Computed values

With HSE06 (relaxed in HSE06), we obtain for O interstitial in amorphous InGaZnO4 (at a site where it rests at charge 0 as a peroxide ion, with O bonded to Ga at 1.86 Å, Ga at 2.25 Å, and O bonded to Zn at 1.92 Å, Fermi level at the conduction band minimum, against ½O2) (remark: a learned potential made the glass; not checked against measurements, and a related check on crystals missed; one site in one model; includes a lasting rearrangement of the glass) a formation energy (charge 0) of 1.05 eV, a formation energy (charge -1) of -0.20 eV and a formation energy (charge -2) of -1.56 eV.